DFT results

model 3 of the SiO2/Si(001) interface, Si atom (bonded to 2 O at 1.64 to 1.65 Å and 2 Si at 2.32 to 2.34 Å; 0.7 Å from the defect's centre; 0.9 Å into the Si from the interface) at a regular Si-Si bond with added H (charge 0; spin moment 1 μB; 0.5 Å into the Si from the interface) in a stack
functional: HSE06 ΔSCF
remark: atoms' shifts narrowly missed their lab check; one small model of the interface; the mean of any spin-split line; the passivant doesn't stay bonded at the defect; the named bond stays whole, and another breaks; the frozen core made Si's shifts 12% too large in test molecules
Si 2p BE shift (zero at the mean line inside defect-free Si): 1.76 eV

SiO2 on a 4H-SiC(1-100) substrate, Si atom (bonded to 1 O at 1.66 Å and 3 C at 1.78 to 1.94 Å; 1.8 Å from the defect's centre; 0.1 Å into the 4H-SiC from the interface) at a C dangling bond (backed by three Si) (charge -1; 0.2 Å into the 4H-SiC from the interface) in a stack
functional: PBEsol ΔSCF on HSE06 geometries
remark: atoms' shifts narrowly missed their lab check; one small model of the interface; the frozen core made Si's shifts 12% too large in test molecules
Si 2p CLS vs. the same atom with the defect absent: -1.09 eV
contribution of initial-state effects to the silicon 2p XPS shift compared with the same atom without the defect: -1.02 eV
core-hole screening contribution to the Si 2p shift with respect to the same atom in the absence of the defect: -0.07 eV

diamond cubic elemental silicon, Sb_{Si}-F_{i} complex, charge 0, atom: Si with 1 F at 1.76 Å, 3 Si at 2.36 Å and 1 Sb at 2.71 Å, 1.8 Å from the defect
functional: HSE06 ΔSCF on r2SCAN geometries
remark: such values missed their lab check; one k-point can split like atoms by about 0.3 eV; the frozen core may make Si's shifts 10 to 20% too large
Si 2p core-level binding energy shift from the defect-free crystal: 0.59 eV

4H-carborundum, V_{C}-H_{i} complex, 4H polytype, charge +1, on the C site with 4 Si at 1.89 Å, atom: Si with 1 H at 1.73 Å and 3 C at 1.84 to 1.88 Å, 1.7 Å from the defect
functional: PBEsol ΔSCF on r2SCAN geometries
remark: such values missed their lab check; the frozen core may make Si's shifts 10 to 20% too large
ΔEB(Si 2p) relative to the same site in the perfect lattice: 0.85 eV
ΔEB(Si 2p) relative to the perfect-crystal Si site average: 0.87 eV